tetragonal Y2Au3GaAl4 [P-4m2, no. 115] by r²SCAN → field gradient Vzz (Y) 4.50 ×10²¹ V/m², field gradient's asymmetry (Y) 0.28, field gradient Vzz (Ga) -7.36 ×10²¹ V/m², field gradient's asymmetry (Ga) 0.00, quadrupole coupling size (Ga) 30.4 MHz, highest NQR line (Ga) 15.2 MHz
Hf2NiN [Cmcm] by r²SCAN → reflectance (450 nm) 45 %, reflectance (550 nm) 45 %, reflectance (633 nm) 47 %, reflectance (650 nm) 49 %